Calculated properties

InCu3O2 (Pccm), neutral O vacancy, 24-atom cell
functional: PBEsol
density of states within about 0.4 eV of the Fermi level: 0.194 states/eV per atom